Relaxed structures from a DFT study of the reaction Rh(acac)(CO)2* → Rh(acac)(CO)* + CO* on Rh(111) precovered with 11.4 Al per nm²

They can include metastable forms and reference structures, such as a clean host or a free molecule. Learned potentials proposed many of the starting structures, and made any amorphous part.

A slab (Al18Rh100), relaxed in rev-vdW-DF2 with the first 50 atoms held:
118
Lattice="13.4753 0 0 -6.7377 11.67 0 0 0 25" pbc="T T F"
Rh 0 1.556 6
Rh 2.695 1.556 6
Rh 5.39 1.556 6
Rh 8.085 1.556 6
Rh 10.78 1.556 6
Rh -1.347 3.89 6
Rh 1.348 3.89 6
Rh 4.043 3.89 6
Rh 6.738 3.89 6
Rh 9.433 3.89 6
Rh -2.695 6.224 6
Rh 0 6.224 6
Rh 2.695 6.224 6
Rh 5.39 6.224 6
Rh 8.085 6.224 6
Rh -4.043 8.558 6
Rh -1.347 8.558 6
Rh 1.348 8.558 6
Rh 4.043 8.558 6
Rh 6.738 8.558 6
Rh -5.39 10.892 6
Rh -2.695 10.892 6
Rh 0 10.892 6
Rh 2.695 10.892 6
Rh 5.39 10.892 6
Rh 1.348 0.778 8.2
Rh 4.043 0.778 8.2
Rh 6.738 0.778 8.2
Rh 9.433 0.778 8.2
Rh 12.128 0.778 8.2
Rh 0 3.112 8.2
Rh 2.695 3.112 8.2
Rh 5.39 3.112 8.2
Rh 8.085 3.112 8.2
Rh 10.78 3.112 8.2
Rh -1.347 5.446 8.2
Rh 1.348 5.446 8.2
Rh 4.043 5.446 8.2
Rh 6.738 5.446 8.2
Rh 9.433 5.446 8.2
Rh -2.695 7.78 8.2
Rh 0 7.78 8.2
Rh 2.695 7.78 8.2
Rh 5.39 7.78 8.2
Rh 8.085 7.78 8.2
Rh -4.043 10.114 8.2
Rh -1.347 10.114 8.2
Rh 1.348 10.114 8.2
Rh 4.043 10.114 8.2
Rh 6.738 10.114 8.2
Rh 4.051 2.331 10.346
Rh 5.391 4.665 10.349
Rh 2.697 9.337 10.348
Rh 5.402 0.003 10.363
Rh 8.088 0.001 10.375
Rh 10.773 0.009 10.356
Rh -1.352 2.347 10.361
Rh 1.349 2.328 10.351
Rh 6.74 2.333 10.379
Rh 9.433 2.334 10.379
Rh -2.696 4.667 10.359
Rh 0.003 4.658 10.367
Rh 2.687 4.662 10.373
Rh 8.085 4.666 10.371
Rh -1.357 7.007 10.359
Rh 1.347 7.002 10.357
Rh 4.047 7.001 10.391
Rh 6.739 7 10.365
Rh 9.432 6.996 10.358
Rh -5.393 9.339 10.369
Rh -2.688 9.332 10.359
Rh -0.007 9.335 10.363
Rh 5.399 9.333 10.369
Rh -6.736 11.668 10.357
Rh -4.04 11.667 10.36
Rh 1.363 8.558 12.549
Rh 0.017 1.555 12.558
Rh 2.685 1.556 12.564
Rh 8.089 1.565 12.639
Rh -1.356 3.927 12.608
Rh 1.337 3.872 12.621
Rh 4.036 3.902 12.558
Rh 6.717 3.916 12.61
Rh 9.445 3.918 12.59
Rh -2.714 6.221 12.611
Rh -0.002 6.217 12.563
Rh 5.391 6.219 12.615
Rh 8.065 6.254 12.634
Rh -1.358 8.546 12.639
Rh -4.053 8.575 12.564
Rh 4.039 8.564 12.624
Rh 6.73 8.565 12.631
Rh -2.706 10.881 12.556
Rh 2.711 10.876 12.602
Rh 5.399 10.886 12.558
Rh 5.359 1.566 12.664
Rh 10.815 1.563 12.661
Rh 2.665 6.215 12.685
Rh -5.384 10.903 12.713
Rh -0.009 10.877 12.668
Al 1.361 1.037 14.596
Al 6.67 2.415 14.612
Al -1.016 2.532 14.567
Al 3.742 2.518 14.586
Al 9.593 2.477 14.604
Al 8.047 4.76 14.574
Al 1.108 5.302 14.581
Al 4.099 5.3 14.599
Al -1.326 6.773 14.57
Al -4.074 7.148 14.573
Al 5.447 7.707 14.601
Al 2.633 7.939 14.586
Al 0.077 9.152 14.589
Al -3.839 9.992 14.591
Al 6.626 10.165 14.618
Al 4.15 11.51 14.573
Al -1.523 11.598 14.608
Al 1.417 11.637 14.611
